Calculated properties

formula  space group  case  theory  remark  result
PbCdSSe  R3m, rhombohedral  external pressure of 2 GPa  r2SCAN+D3(BJ)  -  conduction-band effective mass 0.22 m0
W₂MoO₉  Cmmm, orthorhombic  -  LDA  doubtful: it includes the strain energy of another functional's geometry  formation enthalpy -2.4 eV per atom
LuYO₃  P3m1, trigonal  -  GW (G₀W₀@PBE)  doubtful  calculated electronic band gap 4.4 eV
CdZnS₂  Pmc2₁, orthorhombic  -  PBE  -  ΘD (elastic) 270.6 K
Rb₂Cs₂PBr  R3̄m, rhombohedral  lattice parameters set to Rb₂Cs₂PCl values  LDA  -  G_VRH 4.81 GPa; Hill-averaged Young's modulus 13.14 GPa; C11 28.39 GPa; C12 14.76 GPa; C13 13.27 GPa
AgAsO3  C2/c  -  PBE0@PBE  -  calculated electronic band gap 3.0 eV
K2S  Fm-3m  -  GW (G₀W₀@PBE)  -  calculated smallest valence-to-conduction band gap at the same k-point 4.244 eV
MnFe₂Ni₃  Pmmm, orthorhombic  +1.5% isotropic strain within the (100) plane  r2SCAN  doubtful: it relaxed to a cell whose proportions differ from the given one's by over 8%  net magnetization 2.0 μB per atom
orthorhombic ruthenium diboride  -  -  r2SCAN  without LO-TO splitting  ω_max(Γ) 828 1/cm
TaWCo₆  P6̄m2, hexagonal  uniaxial strain ε = -1% along [0001]  PBEsol  -  D(E) averaged from about 0.2 eV below to about 0.2 eV above EF 0.946 states/eV per atom; energy difference ΔE with respect to the unstrained lattice 1.666 meV per atom; σ (uniaxial, tension positive) -4.807 GPa
Mg₃Zn₂O₅  R3̄m, rhombohedral  -  SevenNet-l3i5 (machine-learned potential)  -  min. optical phonon freq. at Γ (imag. as negative) 90.59 1/cm
SnSSe  -  2D sheet, strained +2.4% along both in-plane axes  PBEsol  -  energy difference ΔE with respect to the unstrained lattice 11.43 meV per atom; mean in-plane stress (σxx + σyy)/2 (negative in compression) 1.839 N/m